[r2SCAN meta-GGA] a-InGaZnO4 obtained at a quenching rate of 270 K ps⁻¹, O atom (bonded to 2 In, 1 Ga and 1 Zn; 3.98 Å from the defect) at an O vacancy (charge +2; the missing O was bonded to 1 In and 2 Ga; nearest metals Ga at 2.1 Å, In at 2.2 Å, Ga at 2.4 Å, Zn at 3.0 Å and Ga at 3.0 Å) (remark: such values missed their lab check; a learned potential made the glass; includes a lasting rearrangement of the glass): ¹⁷O quadrupolar coupling constant C_Q = 3.42 MHz, EFG asymmetry parameter η = 0.41
[r2SCAN ΔSCF on r2SCAN+rVV10 geometries] adsorbate-free Ru(0001), surface Ru atom (bonded to 9 Ru, and to Br of the adsorbate; level with the adsorbate-free surface's top heavy atom) beside intact adsorbed HBr, coverage 0.99 per nm² (remark: at best metastable, as a reacted form is lower): Ru 3d5/2 core-level binding energy relative to E_F (calibrated against one experimental peak) = 279.71 eV, binding energy offset of the ruthenium 3d5/2 photoemission peak from the substrate's own peak = -0.29 eV, Ru 3d5/2 core-level shift excluding final-state screening, relative to the same line of the substrate = -0.25 eV, core-hole screening contribution to the Ru 3d5/2 BE shift relative to the substrate signal = -0.04 eV
[HSE06 on r2SCAN+rVV10 geometries] vacuum-separated HfO2 (100) slab containing 6 cation layers and constructed from the monoclinic structure (space group P21/c), with 1 HCl taken up on each face per 27 Å² cell (remark: not checked against measurements; sensitive to the arrangement of H): absolute value of the vacuum-level discontinuity across the film = 0.01 eV, ionization energy shift with respect to the bare film (referenced to the bulk band edge, average of both faces) = 0.82 eV
[r2SCAN+rVV10] Si(100)-(2×1), with one H on each dimer atom, loss peak (mostly the Si-H stretch of SiH bonded to three Si) in the infrared difference spectrum (after less before, reacting groups only, field normal to the surface, 20 cm-1 line width) of the step Si-H* + SiMe3Cl → Si-SiMe3* + HCl, 1.2 nm² cell (remark: the product may have lower forms): harmonic vibrational frequency = 2157 1/cm
[ωB97M-V//r2SCAN+rVV10] amorphous SiO2 with 4.1 OH/nm², (cyclopentadienyl)tris(dimethylamido)hafnium adsorbed on a full inhibitor layer of 1,3-dimethylimidazol-2-ylidene (bound by IMe + H* → C5H9N2*; 0.7 per nm²), 1.45 nm² cell (remark: not checked against measurements; one patch of a glass that a learned potential made; the slab has a lower form): energy of molecular adsorption, with negative values meaning bound = -0.86 eV
[r2SCAN+rVV10//rev-vdW-DF2] the reaction NH3* + F* → NH2* + HF* on Si-terminated PtSi(011) (axes b < a < c) (remark: not checked against measurements): energy change of the surface reaction, each species adsorbed on its own = 1.84 eV
[r2SCAN-D4//PBE0-D3(BJ)] the gas-phase reaction LaCp2(NHtBu) → LaCp2 + NHtBu (remark: not checked against measurements): bond strength as the dissociation enthalpy at T = 298 K = 343.5 kJ mol⁻¹
[rev-vdW-DF2//r2SCAN+rVV10] a-Si3N4 with 4.3 NH2/nm² and 4.3 NH/nm², etch step (*N)3Si(NH2) + HF(g) + H2O(g) → (*N)3SiF + H2O(g) + NH3(g) (HF replacing NH2, with H2O as the proton's relay), at the Si that starts bonded to N at 1.72, N at 1.75, N at 1.77 and N at 1.77 Å, whose 1.72 Å bond breaks, 1.16 nm² cell (remark: r2SCAN+rVV10 missed its lab check on barriers; a barrierless path may exist; a higher saddle may lie on the way; its edge-sharing tetrahedra may be unusually reactive; one patch of a glass that a learned potential made; one site of one small amorphous model; the saddle covers only a later part of the step; the saddle covers only part of the step; the surface is metastable, as it has a lower form): energy barrier for the back reaction from the adsorbed product complex = 1.25 eV
[PBEsol on rescaled r2SCAN geometries] molybdenum phosphide (P-6m2), unsupported (0001) film with a thickness of 1.11 nm, made, 7 atomic layers, both faces Mo-terminated: electronic density of states at the Fermi energy, N(E_F) = 0.924 states/(eV atom)
[r2SCAN+rVV10] OSG (SiCOH) with two methyl groups per three Si atoms (modeled as Si27C18O45H54), reaction Si-CH3 + H2O → Si-OH + CH4 of one molecule with one Si-CH3 bond, at one 1.84 Å bond picked for a low product, with the attacked Si bonded to 3 O and 1 C, and the leaving C to 3 H and 1 Si at angles of 107°, 112° and 113° to the bond, in the product (remark: the glass is a bond-switching model): Bader charge on Si at the site of attack = 3.26 e, net Bader charge on the reacting molecule's O = -1.46 e
[r2SCAN on r2SCAN+rVV10 geometries] adsorbate-free Ir(111), adsorbed atomic N, coverage 0.98 per nm²: Φ (with adsorbate) = 5.59 eV